the gas-phase dissociation CuClBr → CuCl + Br by ωB97M-V//ωB97X-D3(BJ) (remark: not checked against measurements; the double hybrid and the other functionals disagree) → bond dissociation energy at 0 K 1.99 eV
breaking of the Si–N bond by aqueous H3PO4 in a Si(OSiH3)(NH2)2-NHSiH3 cluster representing silicon oxynitride, 3 further explicit waters, etchant at 1 mol/L, an alternative to the lowest path found, associative path by ωB97M-V/SMD//B3LYP-D4 (remark: this method missed its lab check; rough, as a constrained structure stands in for a saddle; ωB97M-V's Si-N barriers are far below those from measured etch rates) → Gibbs energy barrier at 25 °C (largest rise from the reactants or any minimum reached first) 70.6 kJ/mol
a free-standing (001) film of 6 cation layers cut from polar orthorhombic (Pca21) ZrO2, polar axis c, with 1 × (O replaced by 2 Cl) on each face per 27 Å² cell, faces named by its polarization as cut by HSE06 on r2SCAN+rVV10 geometries (remark: not checked against measurements; the film left that phase as it relaxed, and what it became depends on the search; the k-mesh can miss a band edge) → ionisation energy (polarization's positive face) 8.44 eV, ionisation energy (polarization's negative face) 8.44 eV, electron affinity (polarization's positive face) 4.20 eV, electron affinity (polarization's negative face) 4.21 eV, calculated band gap (counting any surface states) 4.23 eV
excess Bi atom dissolved in fluorosilicate glass (SiOF) at 7% F, charge +3, Fermi level at mid-gap, mean over cells' lowest sites by r2SCAN (remark: not checked against measurements; the glass is a bond-switching model) → solution energy (against bulk Bi) 7.67 eV, solution energy (against a free Bi atom) 5.39 eV
IrAl in Pm-3m by PBEsol + non-self-consistent spin-orbit coupling on rescaled r2SCAN geometries (remark: not checked against measurements) → bulk ballistic conductance per area at 300 K (along [10-1]) 0.307 ×10¹⁵ S/m²
In2O3 with an amorphous structure, O atom (bonded to 3 In; 2.83 Å from the defect) at interstitial H (charge +1; as a hydroxyl; nearest metals In at 2.6 Å, In at 2.6 Å, In at 2.6 Å, In at 3.1 Å and In at 3.5 Å) by r2SCAN (remark: not checked against measurements; a learned potential made the glass; without the cell's charged background, about 0.2 eV higher per unit of positive charge; with the core hole its sign may differ) → initial-state O 1s binding-energy shift (relative to its element's mean in the defect-free film) -0.46 eV, initial-state O 1s binding-energy shift (relative to the same atom without the defect) 0.10 eV
SiF3CH3 on the Si-terminated (10-12) surface of NbSi2 by RPBE//rev-vdW-DF2 (remark: the same calculation in rev-vdW-DF2 missed its lab check) → adsorption energy (negative if bound) 0.09 eV, formation energy (against CH4(g), SiH4(g), HF(g) and H2(g)) -3.29 eV
amorphous multicomponent oxide with In, Ga and Zn cations in a mole ratio of 5:1:3, 8 Ga atoms, defect-free, quenched sample 1 by r2SCAN (remark: such values missed their lab check; a learned potential made the glass) → mean size of the quadrupole coupling C_Q of ⁷¹Ga (over all) 16.7 MHz